According to OFR2, HfMoPt4Si6 [Pm] has a density of states within about 0.4 eV of the Fermi level of 0.280 states/eV per atom.
According to hybrid DFT (HSE06), In5Al2N3As4 [R3m] has a density of states within about 0.4 eV of the Fermi level of 0.060 states/eV per atom.
At the DFT (PBEsol) level, Ge substituting for Al (site 2 of 2) in Sc12InAl3 [P4/mmm] (1 in 6) shows a density of states within about 0.4 eV of the Fermi level of 1.324 states/eV per atom.
According to AM05, C substituting for N (next to 3 V and 3 Zr) in ZrTiVN3 [P3m1] (16.7% C) has a density of states within about 0.4 eV of the Fermi level of 0.480 states/eV per atom.
At the DFT (r2SCAN) level, Ti2CrSi2 [P4/mbm] shows a density of states within about 0.4 eV of the Fermi level of 0.524 states/eV per atom and a highest zone-centre vibration of the computed cell of 498.3 cm⁻¹.
According to hybrid DFT (HSE06), L1₁-ordered PtCu has a density of states within about 0.4 eV of the Fermi level of 0.352 states/eV per atom.
According to DFT (r2SCAN), W2MoCrN4 [P-6m2] has a density of states within about 0.4 eV of the Fermi level of 0.528 states/eV per atom.
At the DFT (PBEsol) level, a neutral Mg-on-Rh antisite in MgRhCo2C [P4/mmm] (30-atom cell) shows a density of states within about 0.4 eV of the Fermi level of 0.823 states/eV per atom, a spin polarisation near the Fermi level of -15.05 %, a net spin moment of the cell of 2.779 μB and a largest spin moment on one atom of 0.408 μB.
At the r²SCAN+rVV10 level, Ti2WSeTe5 [Cm] shows a density of states within about 0.4 eV of the Fermi level of 0.685 states/eV per atom.
At the DFT (r2SCAN) level, neutral antisite Sc on the Zn sublattice in ScPtZn [P31m] (calculated in a cell of 27 atoms) shows a density of states within about 0.4 eV of the Fermi level of 0.639 states/eV per atom.
At the DFT (r2SCAN) level, Y5SnS4 [I4/m] shows a density of states within about 0.4 eV of the Fermi level of 0.384 states/eV per atom.
According to rev-vdW-DF2, neutral H in an interstitial position in W2TiMoS8 [Pmm2] (calculated in a cell of 24 atoms) has a density of states within about 0.4 eV of the Fermi level of 0.208 states/eV per atom.